DFT results

| formula | symmetry | case | method | result |
|---|---|---|---|---|
| anti-rutile dititanium nitride | - | (001) surface plane, 6.0 Å film | GGA-PBEsol | average DOS within approximately ±0.2 eV of the Fermi level 1.062 states/eV per atom |
| PtSb2 (platinum diantimonide) | P-3m1 | - | GGA-PBE | average DOS within approximately ±0.2 eV of the Fermi level 0.584 states/eV per atom; Fermi velocity averaged over the Fermi surface 8.628 10⁵ m/s |